Simulation summary

- RuCrN₂ (P3m1), cell parameters taken from RuWN₂: PBEsol (remark: doubtful) mean Fermi velocity ⟨v_F⟩ 2.004 10⁵ m/s
- Cd₂SeS (Pmn2₁), +1% biaxial strain parallel to (001): revPBE electron effective mass m* 0.09 mₑ
- NbMoSe4 (Cm): rev-vdW-DF2 cell volume per atom 20.9 A^3/atom
- NaAgBr₂ (P3m1): HSE06@PBE calculated lowest direct band-gap energy E_dir 3.018 eV
- InBeP (P4/nmm), cell parameters taken from LiBeP: LDA DOS near E_F (about ±0.2 eV) 0.439 states/eV per atom
- HgMgSeTe (R3m): SevenNet-l3i5+D3(BJ) (machine-learned potential) (remark: without LO-TO splitting) highest phonon wavenumber at q = 0 (without LO–TO splitting) 262 1/cm
- PdRu₃Si₄ (Amm2): PBE calculated bandgap 0.00 eV
- β-RuNb: SevenNet-l3i5 (machine-learned potential) heat of formation -0.18 eV atom⁻¹
- In₃Ga₂AlP₆ (P3m1): PBE hole conductivity effective mass (directional harmonic mean) 0.224 mₑ
- Ti₅Mo₂C₃N₄ (Cm), (001) biaxial strain, ε_∥ = +3%, ε_⊥ = 0: PBEsol DOS near E_F (about ±0.4 eV) 0.441 states/eV per atom, mean biaxial stress (tension positive) 17.90 GPa
- Ga₅P₄Sb (I4̄): RPBE (remark: doubtful) electron effective mass m* 0.30 mₑ
- Nb₅MoN₆ (P6̄m2): PBE (remark: doubtful: it includes the strain energy of another functional's geometry) heat of formation -1.03 eV atom⁻¹